Simulation summary

Crystal	Space group	Method	Result
Sr4Bi2O	I4mm	DFT-HSE06	theoretical smallest direct gap 1.60 eV; theoretical SOC-corrected band gap 0.89 eV
Sr4Cu2O7	P21/c	r2SCAN+rVV10	ρ$_{calc}$ 5.52 g/cm3; decomposition energy (negative if stable) -37 meV atom⁻¹; cohesive energy per atom 5.03 eV per atom